{"formula": "hydrolytic cleavage of the Si–O bond in aqueous Si(OH)F2-OH", "case": "in neat water with 3 additional explicit waters, associative route", "xc": "ωB97M-V/C-PCM//B3LYP-D4", "remark": "this method missed its lab check", "free energy of intermediate 1 (adduct) at 25 °C with respect to the separated reactants [kJ/mol]": 20.0, "relative free energy of the second transition structure (H transfer) at 25 °C, with the sum of the isolated reactants set to zero [kJ/mol]": 32.9, "ΔG of the second intermediate vs. separated reactants (adduct, 25 °C) [kJ/mol]": 38.6, "ΔG(TS3, H transfer) vs. separated reactants at 25 °C [kJ/mol]": 32.9, "Gibbs free energy change for forming the third intermediate (adduct) from the isolated reactants at 25 °C [kJ/mol]": 20.6}
{"formula": "aqueous cleavage of the Ga-O bond of Ga(OH)2(H2O)-OSn(OH)3 (a cluster model of an oxide of In, Ga, Zn or Sn, such as IGZO or ITO) by HF2⁻", "case": "1 M etchant, 3 more waters treated explicitly, bond from the metal to the incoming group forms first", "xc": "LC-ωPBE-D3(BJ)/SMD//B3LYP-D4", "remark": "this method missed its lab check; includes the metal's uptake of water; the metal may hold too few waters; forms with a further bridge, which can be much lower, were left out", "free energy of intermediate 1 (bond not yet cleaved, new ligand other than water bound to the metal) at 25 °C with respect to the separated reactants [kJ/mol]": -74.4, "free energy of the second transition state (Ga–F bond formation and hydrogen transfer) with respect to the isolated reactants at 25 °C [kJ/mol]": -72.4, "ΔG of the second intermediate vs. separated reactants (bond intact, new ligand other than H2O on the metal, 25 °C) [kJ/mol]": -97.3, "ΔG(separated reactants → Ga-O cleavage TS3) at 25 °C [kJ/mol]": -62.8}
{"formula": "aqueous HF + H3PO4 etch step that breaks the Si-O bond of the SiO2 model cluster SiF3-OSiH3", "case": "with 3 extra water molecules treated explicitly, 1 mol L⁻¹ preassembled etchant, via an associative pathway", "xc": "ωB97M-V/SMD//B3LYP-D4", "remark": "this method missed its lab check", "free energy of intermediate 1 (adduct) at 25 °C with respect to the separated reactants [kJ/mol]": -2.8}
{"formula": "the aqueous cleavage of the Ga-O bond of Ga(OH)2(H2O)-OGa(OH)2(H2O) (a cluster model of Ga2O3) by H2O2 (keeping its O-O bond)", "case": "3 further explicit waters, etchant at 1 mol/L, a path on which the metal first binds the new group", "xc": "ωB97M-V/SMD//B3LYP-D4", "remark": "this method missed its lab check; includes the metal's uptake of water; the metal may hold too few waters; forms with a further bridge, which can be much lower, were left out", "free energy of intermediate 1 (bond not yet cleaved, new ligand other than water bound to the metal) at 25 °C with respect to the separated reactants [kJ/mol]": 3.8}
{"formula": "Si–Sn oxidation by H2O2(aq) in SiGeSn modeled as the SiF3-SnH3 cluster", "case": "stepwise oxidation mechanism, 3 additional explicit waters, etchant concentration 1 mol/L", "xc": "LC-ωPBE-D3(BJ)/SMD//B3LYP-D4", "remark": "this method missed its lab check", "free energy of intermediate 1 (adduct) at 25 °C with respect to the separated reactants [kJ/mol]": 29.9, "G_rel(TS2) at 25 °C (Si–O bond making, isolated reactants = 0) [kJ/mol]": 63.5, "ΔG of the second intermediate vs. separated reactants (adduct, 25 °C) [kJ/mol]": 57.3, "Gibbs energy of the third transition state relative to the separated reactants (Sn-O forming, Si-Sn breaking, O-O breaking and H transfer, 25 °C) [kJ/mol]": 80.3}
{"formula": "aqueous-phase silicon–nitrogen bond hydrolysis assisted by H3PO4 in silicon nitride modeled as the Si(NH2)F2-NH2 cluster", "case": "3 added explicit waters, c(etchant) = 1 mol/L, along the associative path", "xc": "r²SCAN-D4/SMD//B3LYP-D4", "remark": "this method missed its lab check", "free energy of intermediate 1 (adduct) at 25 °C with respect to the separated reactants [kJ/mol]": -34.1}
{"formula": "aqueous-phase silicon–nitrogen bond hydrolysis assisted by H3PO4 in silicon nitride modeled as the SiF3-NHSiH3 cluster", "case": "3 added explicit waters, c(etchant) = 1 mol/L, along the associative path", "xc": "PBE0-D3(BJ)/SMD//B3LYP-D4", "remark": "this method missed its lab check", "free energy of intermediate 1 (adduct) at 25 °C with respect to the separated reactants [kJ/mol]": -2.8}
{"formula": "aqueous-phase Si–H bond breaking induced by the OH⁻ ion in the Si native-oxide model cluster Si(OSiH3)3–H", "case": "3 added explicit waters, c(etchant) = 1 mol/L, along the associative path", "xc": "ωB97M-V/C-PCM//B3LYP-D4", "remark": "this method missed its lab check", "free energy of intermediate 1 (adduct) at 25 °C with respect to the separated reactants [kJ/mol]": 3.1, "Gibbs free energy change at 25 °C from the separated reactants to the second intermediate, with the bond broken and a new group bonded to the central atom [kJ/mol]": 14.1}
{"formula": "Si-C scission of SiF3-C6H5 by OH⁻ in water, modelling a low-k film before or after plasma exposure", "case": "3 added explicit waters, c(etchant) = 1 mol/L, along the associative path", "xc": "ωB97M-V/C-PCM//B3LYP-D4", "remark": "this method missed its lab check", "free energy of intermediate 1 (adduct) at 25 °C with respect to the separated reactants [kJ/mol]": -66.5, "G_rel(TS2) at 25 °C (Si–O bond making, isolated reactants = 0) [kJ/mol]": -30.8, "ΔG of the second intermediate vs. separated reactants (adduct, 25 °C) [kJ/mol]": -32.0, "Gibbs free energy of TS3 relative to separated reactants, Si-C cleavage with H transfer, at 25 °C [kJ/mol]": 58.8, "Gibbs energy ΔG of the post-reactive complex relative to the reactants at infinite separation (25 °C) [kJ/mol]": -163.9}
{"formula": "aqueous Nb–N bond cleavage by H2O2 (O–O bond intact) in the NbO(OH)2-NHNbO(OH)2 cluster model of an oxidized niobium nitride surface", "case": "1 M etchant, 3 more waters treated explicitly, bond from the metal to the incoming group forms first", "xc": "r²SCAN-D4/SMD//B3LYP-D4", "remark": "this method missed its lab check; includes the metal's uptake of water; the metal may hold too few waters; forms with a further bridge, which can be much lower, were left out", "free energy of intermediate 1 (bond not yet cleaved, new ligand other than water bound to the metal) at 25 °C with respect to the separated reactants [kJ/mol]": -76.4, "relative free energy of the second transition structure (H transfer) at 25 °C, with the sum of the isolated reactants set to zero [kJ/mol]": -73.3, "ΔG of the second intermediate vs. separated reactants (bond intact, new ligand other than H2O on the metal, 25 °C) [kJ/mol]": -83.3, "ΔG(TS3, Nb–N cleavage + H transfer) vs. separated reactants at 25 °C [kJ/mol]": -77.4}